DFT results

At the HSE level, a F dopant on an O site neighboring a Ca dopant on a Hf site in m-HfO2 (remark: the host may rearrange around Ca_Hf–F_O(+1)) shows a total spin moment for q = +1 of 0 μ_B.